According to DFT-PBEsol, WCu3Al4 [Cmmm] has a compression modulus of 150 GPa.